Formula; Case; Functional; Remark; Result
isolated neutral K–Mn diatomic system; lowest-lying state found, measured from the free-atom dissociation limit; scalar-relativistic PBE0; not checked against measurements; "interaction energy (0.2 Å apart) 9057.3 eV; interaction energy (0.25 Å apart) 5667.3 eV; interaction energy (0.3 Å apart) 3701.9 eV; interaction energy (0.35 Å apart) 2489.8 eV; interaction energy (0.4 Å apart) 1729.5 eV; interaction energy (0.45 Å apart) 1245.2 eV"
nitrided SiO2 on the polar faces of 4H-SiC; "C atom (bonded to 1 C at 1.67 Å and 4 Si at 1.78 to 1.89 Å; 1.7 Å from the defect's centre; 1.7 Å into the 4H-SiC from the interface at the Si face (0001) of 4H-SiC) at a C dangling bond (backed by three Si, a C adatom over a second-layer C) (charge +1; at the interface at the Si face (0001) of 4H-SiC) in a stack"; PBEsol ΔSCF on HSE06 geometries; "atoms' shifts narrowly missed their lab check; one small model of the interface"; "core-level C 1s binding-energy shift (relative to the mean line inside the 4H-SiC without the defect) 0.93 eV; initial-state part of the C 1s shift (relative to the mean line inside the 4H-SiC without the defect) 0.90 eV; final-state (screening) part of the C 1s shift (relative to the mean line inside the 4H-SiC without the defect) 0.03 eV"
dicobalt hexacarbonyl tert-butylacetylene adsorbed on bare monoclinic HfO2(-111); coverage 0.76 per nm², intact; RPBE-D3//r²SCAN+rVV10; "not checked against measurements; at best metastable, as a reacted form is lower in r2SCAN+rVV10"; adsorption energy (negative if bound) -0.87 eV
GaF3(01-12) at its fivefold site; reaction Ga* + 3 F* + 3 SiI4(g) → Ga vacancy + GaI3(g) + 3 SiFI3(g) at a top Ga atom (originally bonded to 5 F), 2.01 nm² slab cell; r²SCAN+rVV10; this method missed its lab check on which materials etch; overall reaction energy per atom removed 1.32 eV
bare, unpassivated (001) surface of the C54 polymorph of TiSi2; "surface Ti atom (bonded to 7 Si, and to Cl and Al of the adsorbate; 0.1 Å above the adsorbate-free surface's top heavy atom) beside reacted AlCl3 (inserted into a surface bond), coverage 0.64 × 10¹⁴ cm⁻²"; r²SCAN ΔSCF on r²SCAN+rVV10 geometries; "its lab check passed, but had no case like this; the thin slab distorts; the surface is metastable, as it has a lower form; its calibration, in a metal, may not carry over; other products may be lower"; core-level Ti 2p3/2 binding energy (from the Fermi level, calibrated to one measured line) 453.98 eV
amorphous In-Ga-O with In:Ga = 3:1; "H atom (neighbours Ga at 1.60 Å (which has 3 O), In at 2.05 Å (5 O); nearest O at 2.74 and 2.77 Å) at an O vacancy holding two H (charge +2; as one H on metal and a hydroxyl; the missing O was bonded to 2 In and 2 Ga; nearest metals Ga at 2.0 Å, In at 2.2 Å, Ga at 2.2 Å, In at 2.7 Å and Ga at 3.4 Å)"; HSE06 on r²SCAN geometries; "such values missed their lab check, which had only other elements; a learned potential made the glass"; "quadrupole coupling C_Q of ²H 0.085 MHz; field-gradient asymmetry η 0.17"
elementary step Mo((CH3)3CNH)(NH3)* → Mo(NH3)* + (CH3)3CNH* over β-Mo2N(001) with mixed Mo/N termination; -; harmonic transition-state theory on rev-vdW-DF2; this method missed its lab check on barriers; "log10 of the forward rate constant in s⁻¹ (200 °C) 6.3; log10 of the forward rate constant in s⁻¹ (300 °C) 7.6; log10 of the forward rate constant in s⁻¹ (400 °C) 8.5; log10 of the backward rate constant in s⁻¹ (300 °C, per site at unit coverages) 9.0"
bare Co(0001) surface; MoCl5 adsorbed, supercell area 0.84 nm², p_gas = 10 Pa; transition-state theory on r²SCAN+rVV10; the adsorbed molecule has a nearly broken bond; log10 of the equilibrium fractional coverage by the intact molecule, ignoring reactions (250 °C) 0.0